compound  symmetry  system  functional  remark  result
epsilon-VO(PO4)  Cc, No. 9  -  DFT-r2SCAN  -  50 K vibrational entropy 5.6 J/(mol K)
ErBiGeO5  Pbca  -  DFT-HSE06  4f levels left out  calculated band gap with SOC 4.50 eV; calculated direct band gap with SOC 4.56 eV
BaLaCuS3  Pnma, No. 62  -  r2SCAN with spin–orbit coupling  The undoped crystal's own electrons and holes change the coefficient by 10 μV/K or more up to 10¹⁸ per cm³ at 900 K, and the second set's often at heavier doping and lower temperature too. Those values hang on the gap, and on giving electrons and holes the same relaxation time. r2SCAN usually makes a gap too narrow  Seebeck coefficient Sa of the undoped material at 600 K -865 μV/K; b-axis Seebeck coefficient αb (undoped, T = 600 K) -721 μV/K; thermoelectric power of the undoped crystal parallel to the c axis at 600 K -614 μV/K
Ba2ZnSbP  P21/m  -  r2SCAN with spin–orbit coupling  The undoped crystal's own electrons and holes change the coefficient by 10 μV/K or more up to 10¹⁸ per cm³ at 600 K and up to 10¹⁹ at 900 K, and the second set's often at heavier doping and lower temperature too. Those values hang on the gap, and on giving electrons and holes the same relaxation time. r2SCAN usually makes a gap too narrow. HSE06 gives these bands a gap of 0.92 eV  S_undoped(300 K) 410 μV/K
Nb3Mn3Ge2Si  P-62m, No. 189  -  r2SCAN with spin–orbit coupling  -  m_orb(Nb) for M ∥ c -0.004 μ_B; m_orb(Mn) for M ∥ c 0.024 μ_B; m_orb(Si) for M ∥ c -0.001 μ_B; orbital magnetic moment of manganese with spins along the b axis 0.021 μ_B; orbital magnetic moment of silicon with spins along the b axis -0.003 μ_B
NiPt2Cu  R-3m, No. 166  -  r2SCAN with spin–orbit coupling  -  m_orb(Ni) for M ∥ c 0.045 μ_B; m_orb(Pt) for M ∥ c 0.021 μ_B; Ni orbital magnetic moment (spin quantization axis along a) 0.011 μ_B; Pt orbital magnetic moment (spin quantization axis along a) 0.047 μ_B; Cu orbital magnetic moment (spin quantization axis along a) -0.007 μ_B
Ni5Ir2Ga  Fmmm  -  r2SCAN with spin–orbit coupling  -  magnetocrystalline anisotropy energy per unit volume 5.73 MJ/m³; magnetic anisotropy energy (MAE) 0.49 meV per magnetic atom; anisotropy field 27 T; dimensionless magnetic hardness (κ) 4.99; theoretical maximum energy product 58 kJ/m³
Sr6Sn2N  Fm-3m  -  DFT-r2SCAN  -  V/N 32.8 Å^3/atom
Ti6FeS2  P-62m  -  DFT-r2SCAN  -  mean spins by Hirshfeld partitioning (Fe) 0.94 μB
LaIrGa2  P2_1/m, No. 11  193Ir Mössbauer resonance  DFT-r2SCAN  -  Ir quadrupole splitting 3.57 mm/s; iridium electric field gradient (Vzz) 21.9 ×10²¹ V/m²; Ir quadrupolar asymmetry parameter ηQ 0.60
ordered Ga0.5Al1.5O3  R-3, No. 148  p-type conduction  r2SCAN with spin–orbit coupling  -  maximum S²σ/τ at 600 K 39 ×10¹⁰ W/(m K² s)
Cd3SiO5  P4/nmm, No. 129  O vacancy defect, multiplicity 2, Wyckoff letter c, fractional position 0.25, 0.25, 0.89  r2SCAN with HSE06 band edges  further charges may be stable  (2+/0) CTL above the VBM 2.04 eV; (2+/0) CTL below the CBM 0.48 eV